Simulation summary

Ga-Zn-O in the amorphous phase (Ga:Zn at. ratio 1:5), Zn atom (neighbours O at 1.96 and 1.96 Å; H at 1.62 and 1.72 Å; nearest metal Zn at 2.75 Å; 1.62 Å from the defect) at an O vacancy holding two H (charge 0; as two H on metals; the missing O was bonded to 4 Zn; nearest metals Zn at 1.7 Å, Zn at 1.8 Å, Zn at 2.8 Å, Zn at 2.9 Å and Zn at 3.7 Å) by HSE06 on r2SCAN geometries (remark: such values missed their lab check; a learned potential made the glass) -> ⁶⁷Zn quadrupole coupling constant (C_Q) -16.9 MHz, quadrupolar asymmetry 0.42
amorphous SiO$_2$ surface with an OH density of 4.1 nm⁻², reaction O-H* + EtI → O-C2H5* + HI (EtI = iodoethane), 1.45 nm² cell by HSE06-D3(BJ)//r2SCAN+rVV10 (remark: r2SCAN+rVV10 missed its lab check on barriers; one patch of a glass that a learned potential made; the slab has a lower form) -> activation energy E$_a$ referenced to the adsorbed state 2.22 eV, transition-state energy relative to the separated reactants 1.34 eV
loss of one H atom from adsorbed NH$_3$ to the Mo(110) surface, leaving NH$_2$* and H*, at a bromine precoverage of 6.2 atoms per nm², 1.12 nm² cell by r2SCAN+rVV10//rev-vdW-DF2 (remark: not checked against measurements) -> surface reaction energy ΔE, each adsorbate in its own cell -0.67 eV
wurtzite AlN alloyed with Mg and Ta at 16.7% and 8.33% of the cation sites, respectively, (0001) film at +2% biaxial strain, one quasi-random Al36Mg8Ta4N48 cell by LDA (remark: not checked against measurements) -> ε$_{11}$^S (static, ⊥ c) 9.18, static relative permittivity ε$_r$ along c at constant strain 11.85
gas-phase reaction SnCl2(NH3) → SnCl2 + NH3 by ωB97M-V//PBE0-D3(BJ) (remark: not checked against measurements) -> bond dissociation enthalpy at 298 K 89.4 kJ/mol, Δ$_r$G (298 K, 1 bar) 50 kJ/mol, Δ$_r$G (500 K, 1 bar) 23 kJ/mol, Δ$_r$G (700 K, 1 bar) -4 kJ/mol
Si(111) with a full monolayer of H, one bound to each top Si atom, Mo atom (in ClMoO2; bonded to 2 O and Cl, and to Si of the surface) of the adsorbed product of the step Si-H* + MoO2Cl2 → Si-MoO2Cl* + HCl, coverage 0.87 per nm² by r2SCAN ΔSCF on r2SCAN+rVV10 geometries (remark: not checked against measurements; the product may have lower forms; less sure, as electrons probably drifted into a level that the hole pulls down; less sure for a transition metal in a compound) -> E$_B$(Mo 3d5/2) − E$_B$(Mo 3d5/2, Mo bonded to 2 O and 2 Cl in MoO$_2$Cl$_2$ gas) -4.12 eV, core-hole screening contribution to the Mo 3d5/2 BE shift (referenced to Mo with 2 O and 2 Cl bonded neighbors in MoO$_2$Cl$_2$ vapor) -2.86 eV
amorphous In-Ga-Zn oxide (In:Ga:Zn = 5:1:6), O atom (bonded to 3 In and 1 Zn; to 3 In without the defect; 3.92 Å from the defect) at interstitial H (charge -1; as a hydroxyl; nearest metals Zn at 2.4 Å, Zn at 2.5 Å, In at 2.7 Å, Zn at 2.9 Å and Zn at 3.3 Å) by HSE06 on r2SCAN geometries (remark: such values missed their lab check; a learned potential made the glass; it may ionize in a larger cell; metals trap two of the electrons, and in HSE06 such forms are almost never as stable as charge +1) -> ¹⁷O quadrupole coupling constant (C_Q) 2.33 MHz
Co(cyclo[CCHCHCHCH])(CO)2 adsorbed on Si-terminated CoSi2(111) precovered with 1.3 Co(Cp) per nm², 1.49 nm² cell by optB88-vdW//rev-vdW-DF2 (remark: the same calculation in rev-vdW-DF2 missed its lab check on clean surfaces) -> energy of formation from Co(s), CH$_4$(g), H$_2$O(g) and H$_2$(g) 8.46 eV